With PET-OMat-S (machine-learned potential), we obtain for HfGaZn in Imma a G_VRH of 73.44 GPa, a Hill Young's modulus E_H of 180.8 GPa, a Poisson's ratio from the Hill-averaged bulk and shear moduli of 0.231, a longitudinal acoustic velocity (polycrystalline average) of 4.491 km/s, a polycrystalline shear wave velocity of 2.657 km/s and an elastic Debye temperature θ_D of 342.9 K.